## Sc2Pd2Ag (C2/c)
r²SCAN results
imaginary part of the dielectric constant due to interband transitions at 0.5 eV: 64
imaginary part of the dielectric constant due to interband transitions at 0.75 eV: 49
imaginary part of the dielectric constant due to interband transitions at 1 eV: 34
imaginary part of the dielectric constant due to interband transitions at 1.25 eV: 24
imaginary part of the dielectric constant due to interband transitions at 1.5 eV: 19
imaginary part of the dielectric constant due to interband transitions at 2 eV: 13

## Fr2EuF4 (I4/mmm)
r²SCAN results
electron occupation of the 5d subshell per europium atom: 0.8
occupied Eu 5d band center relative to the Fermi level: -8.00 eV
electron occupation of the 4f subshell per europium atom: 6.8
occupied Eu 4f band center relative to the Fermi level: -0.15 eV
electron occupation of the 2p subshell per fluorine atom: 5.7
occupied F 2p band center relative to the Fermi level: -7.02 eV